{"compound": "PdHf11O24", "space_group": "P1", "method": "DFT (r2SCAN)", "D_calc [g cm⁻³]": 9.84, "signed distance to the hull of all other phases (positive above) [meV per atom]": 26, "E_coh per atom [eV per atom]": 7.45}
{"compound": "SiSe (silicon monoselenide)", "space_group": "C2/m", "method": "vdW-DF-cx", "D_calc [g cm⁻³]": 3.54, "signed distance to the hull of all other phases (positive above) [meV per atom]": 57}
{"compound": "TiFeSb", "space_group": "P63mc", "method": "DFT (r2SCAN)", "D_calc [g cm⁻³]": 7.27, "signed distance to the hull of all other phases (positive above) [meV per atom]": 121, "E_coh per atom [eV per atom]": 4.22, "density of states at the Fermi level [per eV per atom]": 0.48}
{"compound": "Ru2Rh3", "space_group": "P-3m1", "method": "DFT (r2SCAN)", "D_calc [g cm⁻³]": 12.43, "signed distance to the hull of all other phases (positive above) [meV per atom]": 6, "E_coh per atom [eV per atom]": 5.78, "density of states at the Fermi level [per eV per atom]": 1.00}